Computed values

rhombohedral NiGeO3 in R-3, rhombohedral was studied in r2SCAN+U, where its Vzz(Ni) equals 0.24 ×10²¹ V/m², its nickel electric field gradient (EFG) asymmetry parameter equals 0.00, its magnitude of the Ni quadrupole coupling constant equals 0.930 MHz, its highest Ni NQR frequency equals 0.465 MHz, its Vzz(Ge) equals 2.25 ×10²¹ V/m² and its germanium electric field gradient (EFG) asymmetry parameter equals 0.00.

Within DFT (r2SCAN), cubic ScNiAuZn in F-43m, cubic is found to have an imaginary part of the dielectric constant due to interband transitions at 0.5 eV of 101, an imaginary part of the dielectric constant due to interband transitions at 0.75 eV of 62, an imaginary part of the dielectric constant due to interband transitions at 1 eV of 24, an imaginary part of the dielectric constant due to interband transitions at 1.25 eV of 11, an imaginary part of the dielectric constant due to interband transitions at 1.5 eV of 9.7 and an imaginary part of the dielectric constant due to interband transitions at 2 eV of 10.

monoclinic C12H12Cl4Cu2N6 in C2/c, monoclinic was studied in r2SCAN+rVV10, where its magnetic moment equals 0.00 Bohr magnetons per atom.

Within r2SCAN+rVV10, cubic Ca3LaAs3 in P213, cubic is found to have a bulk modulus B of 53 GPa.

Within DFT (r2SCAN), monoclinic Sc6TeSe3S2 in C2/m, monoclinic is found to have a bare intraband plasma frequency ħω_p of 3.06 eV, a lowest principal unscreened plasma frequency of 2.35 eV, a lowest plasmon excitation energy of 18.45 eV, a plasmonic quality factor −ε1/ε2 at 633 nm of 0.82, a total solar absorptance of an opaque surface of 46 % and a VLT (10 nm film) of 66 %.

triclinic Li3V5O10 in P-1, triclinic was studied in r2SCAN+U, where its distance between the nearest vanadium and oxygen atoms equals 1.75 Å and its distance between the nearest lithium and oxygen atoms equals 1.93 Å.

tetragonal Pt2ZnIn in I4/mmm, tetragonal was studied in DFT (r2SCAN), where its imaginary part of the dielectric constant due to interband transitions at 3 eV equals 13 and its imaginary part of the dielectric constant due to interband transitions at 5 eV equals 7.7.

trigonal TlLu(SeO4)2 in P-3m1, trigonal was studied in hybrid DFT (HSE06), where its theoretical energy band gap equals 5.58 eV.

Within DFT (r2SCAN), orthorhombic Sr6Ag2Ga in Fmmm, orthorhombic is found to have a bulk modulus B of 21 GPa.

tetragonal La2RhIr3Sb4 in P-4m2, tetragonal was studied in DFT (r2SCAN), where its number of electrons in occupied 5d states per La atom equals 2.2, its La 5d-band center vs. EF (occupied states) equals -2.60 eV, its number of electrons in occupied 4f states per La atom equals 0.2, its La 4f-band center vs. EF (occupied states) equals -1.84 eV, its number of electrons in occupied 4d states per Rh atom equals 8.5 and its Rh 4d-band center vs. EF (occupied states) equals -2.61 eV.

monoclinic V3Te4 in C2/m, monoclinic was studied in DFT (r2SCAN), where its g(EF) equals 0.61 per eV per atom.

Within r2SCAN+rVV10, orthorhombic Tl2CuGeBr5 in Cmc21, orthorhombic is found to have a mean Bader basin volume V_Bader of Tl of 29.6 Å3, a mean Bader basin volume V_Bader of Cu of 15.4 Å3, a mean Bader basin volume V_Bader of Ge of 18.3 Å3 and a mean Bader basin volume V_Bader of Br of 33.4 Å3.